At the r²SCAN level, the (121) surface of olivine-type CaYGaO4 (Pnma) shows an IP of 5.89 eV.
At the an estimate of Ce³⁺'s light (r2SCAN+U ΔSCF and a learned potential's force constants, scaled to measurement) level, BaCa4Si2N6 (C2/c) shows a predicted energy of the 5d–4f luminescence of Ce³⁺ of 1.13 eV.
At the r²SCAN level, hexagonal Al1 N5 Nb4 (P6_3/mmc) shows a modulus of rigidity (G) of 232 GPa and an elastic modulus (E) of 562 GPa.
According to r²SCAN, the Va_{N}^{×} defect in tetragonal Mo1 N4 Ti4 (I4/m) has a net magnetic moment of the vacancy supercell relative to the pristine supercell of 0.00 Bohr magnetons.
At the r²SCAN level, triclinic Be3 S24 Zn22 (P1) shows an E_compound − E_competing phases of 50 meV atom⁻¹.
At the DD-r2SCANH with spin-orbit coupling level, spinel zirconium(IV) nitride shows a calculated band gap Eg of 1.66 eV. Experiment gives Zr3N4 (phase not stated) a band gap of 2.2 eV (approximate value).
At the r²SCAN level, La2AgPO2 (C2/m) shows a formation energy per atom of -2.36 eV per atom.
At the r²SCAN level, a (102)-oriented surface of tetragonal Be2 Ge1 N4 Si1 (I-42m) shows an IP of 6.31 eV.
At the r²SCAN level, the (101) surface of Cs2HfW2TeO12 (C2/m) shows an IP of 5.21 eV.
According to r²SCAN, orthorhombic Fe1 Mn1 Nb2 Si2 (Pmc2_1) has a mean atomic volume of 14.1 A^3/atom.
At the r²SCAN level, rhombohedral Ac1 K1 O2 (R-3m) shows a mean atomic volume of 20.2 A^3/atom.
At the r²SCAN level, tetragonal Be1 P4 Zn1 (P4_3) shows a modulus of rigidity (G) of 55 GPa and an elastic modulus (E) of 135 GPa.